{"compound": "21R-carborundum", "system": "-0.8% biaxial strain parallel to (0001)", "method": "PET-OMat-S (machine-learned potential)", "strain energy [meV per atom]": 2.488, "mean in-plane stress σ_∥ (positive = tensile) [GPa]": -4.802}
{"compound": "ordered HfSn0.5Si0.5O4", "space_group": "I-4m2, #119", "system": "+2% biaxial strain parallel to (001)", "method": "PBEsol", "strain energy [meV per atom]": 10.02, "mean in-plane stress σ_∥ (positive = tensile) [GPa]": 6.500}
{"compound": "ordered Ba0.5Ca0.5ZrO3", "space_group": "Imm2, #44", "system": "[100] axis strained uniaxially by -1.5%", "method": "rigid-ion Morse (force field)", "strain energy [meV per atom]": 2.228, "uniaxial stress σ (positive in tension) [GPa]": -3.413}
{"compound": "Sr3ZrTi2O9", "space_group": "Cmmm, #65", "system": "-2.25% biaxial strain parallel to (001)", "method": "LDA", "strain energy [meV per atom]": 18.23, "mean in-plane stress σ_∥ (positive = tensile) [GPa]": -10.78}
{"compound": "MgZn3O4", "space_group": "Cm", "system": "+2% uniaxial strain along [001]", "method": "rigid-ion Morse (force field)", "strain energy [meV per atom]": 1.410, "uniaxial stress σ (positive in tension) [GPa]": 1.955}
{"compound": "hafnium(IV) silicate", "space_group": "P2, #3", "system": "strained +1.5% in shear between [001] and [010]", "method": "PBEsol", "strain energy [meV per atom]": 0.139, "shear stress [GPa]": 0.185}
{"compound": "LiBr", "space_group": "P63/mmc", "system": "-1% biaxial strain in the (10-10) plane", "method": "PBE+SOC", "strain energy [meV per atom]": 0.742, "mean in-plane stress σ_∥ (positive = tensile) [GPa]": -0.562}
{"compound": "Pb3SnS4", "space_group": "P4/mmm, #123", "system": "+0.8% biaxial strain parallel to (110)", "method": "LAK", "strain energy [meV per atom]": 1.424, "mean in-plane stress σ_∥ (positive = tensile) [GPa]": 1.016}
{"compound": "Y2AuCuSb4", "space_group": "P-4m2, #115", "system": "+1% biaxial strain parallel to (001)", "method": "PET-MAD-S 1.6 (machine-learned potential)", "strain energy [meV per atom]": 1.211, "mean in-plane stress σ_∥ (positive = tensile) [GPa]": 0.820}
{"compound": "Mg3Zn3Al4N8", "space_group": "C2", "system": "+1.5% uniaxial strain along [010]", "method": "MACE-MPA-0 (machine-learned potential)", "strain energy [meV per atom]": 1.279, "uniaxial stress σ (positive in tension) [GPa]": 2.355}
{"compound": "ordered Ta0.5Nb0.5As0.5P0.5", "space_group": "Cm, #8", "system": "[010] axis strained uniaxially by +0.75%", "method": "PBEsol", "strain energy [meV per atom]": 0.575, "uniaxial stress σ (positive in tension) [GPa]": 1.607}
{"compound": "AgCu5Cl6", "space_group": "P3m1", "system": "+0.75% uniaxial strain along [11-20]", "method": "LDA", "strain energy [meV per atom]": 0.070, "uniaxial stress σ (positive in tension) [GPa]": 0.211}